DFT results

Compound & Symmetry & System & Method & Result \\
\hline
Ba3BN3 & P4/mmm & - & DFT-r2SCAN & density 5.22 g/cm³; cohesive energy 4.81 eV/atom \\
Mn$_{2}$TlAsTe & I4mm & transition: Néel & r²SCAN+rVV10 fit to orders & mean-field Néel temperature by the fit to orders 1225 K; Curie-Weiss temperature by the fit to orders -2120 K \\